Calculated properties

An O atom (bonded to 1 In, 1 Ga and 1 Zn; 3.17 Å from the defect) at an O vacancy (charge 0; the missing O was bonded to 1 In, 1 Ga and 1 Zn; nearest metals Zn at 1.6 Å, Ga at 1.9 Å, In at 1.9 Å, Ga at 2.6 Å and Ga at 3.0 Å) in glassy InGaZnO4 was studied in HSE06 on r²SCAN geometries (remark: such values missed their lab check; a learned potential made the glass), where its nuclear quadrupole coupling constant C_Q of ¹⁷O equals 5.36 MHz.